Calculated properties

formula  space group  system  method  remark  formation energy [eV]
AlAg3  C2/c, No. 15  neutral silver vacancy (next to 9 Ag and 3 Al), Ag-rich limit, 32-atom supercell  N12  doubtful: it includes the strain energy of another functional's geometry  0.96
AlZn2Nb  P4/mmm, No. 123  neutral niobium vacancy, 32-atom supercell, referenced to the pure elements  r²SCAN  -  1.84
Cu3Ag4  R-3m, No. 166  neutral silver antisite on the copper site (next to 12 Cu), Ag-rich limit, 28-atom supercell  MACE-MPA-0 (machine-learned potential)  -  0.22
Ag2GeTe3  Cm, No. 8  neutral tellurium antisite on the germanium site, 30-atom supercell, referenced to the pure elements  LDA  doubtful: it includes the strain energy of another functional's geometry  0.85
AlIn7Ba2  P-4m2, No. 115  neutral indium antisite on the aluminum site, 40-atom supercell, referenced to the pure elements  SevenNet-0 (machine-learned potential)  -  -0.36
Ag4GeSb3Te8  R-3m, No. 166  neutral germanium antisite on the tellurium site (next to 3 Ag and 3 Sb), 32-atom supercell, referenced to the pure elements  optB86b-vdW  doubtful: it includes the strain energy of another functional's geometry  0.98
SnCoFe2N  P4/mmm, No. 123  neutral nitrogen antisite on the tin site, 30-atom supercell, referenced to the pure elements  SevenNet-l3i5 (machine-learned potential)  -  1.94
CaMg6Cu6  P6/mmm  neutral Mg vacancy (14-fold site), 39-atom cell, from the pure elements  HSE06  doubtful: it includes the strain energy of another functional's geometry  0.27
AlRb6Sb3  P21/m, No. 11  neutral native rubidium interstitial, 40-atom supercell, referenced to the pure elements  SevenNet-l3i5 (machine-learned potential)  -  0.55
SnPd4Ba2Sb3  P-4m2, No. 115  neutral antimony vacancy (4-fold site), 30-atom supercell, referenced to the pure elements  rev-vdW-DF2  doubtful: it includes the strain energy of another functional's geometry  1.60
Ca3InNSb2  Immm  neutral Sb-on-In antisite, 35-atom cell, from the pure elements  HSE06  doubtful: it includes the strain energy of another functional's geometry  0.60
Ga5Cu6Sc3  C2/m, No. 12  neutral native scandium interstitial, 28-atom supercell, referenced to the pure elements  r2SCAN+SOC  doubtful: it includes the strain energy of another functional's geometry  1.02
Ga6P3As2Sb  Pmm2  neutral Sb-on-P antisite (site 2 of 3), 24-atom cell, from the pure elements  PBEsol  -  0.77
MoTaTi2Si4  Pmm2, No. 25  neutral molybdenum vacancy, 32-atom supercell, referenced to the pure elements  MS2  doubtful: it includes the strain energy of another functional's geometry  2.12
GaIn3Mg4Ba2  P-4m2, No. 115  neutral boron interstitial, 30-atom supercell, referenced to the pure elements  mBEEF  doubtful: it includes the strain energy of another functional's geometry  1.54
La2AlGe2  P4/mbm  neutral Al-on-Ge antisite, 30-atom cell, from the pure elements  HSE06  doubtful: it includes the strain energy of another functional's geometry  0.54